## Ho₃YN₄ (space group Pm-3m)
DFT (PBEsol) results
highest spin magnetic moment among all atomic sites: 3.856 μ_B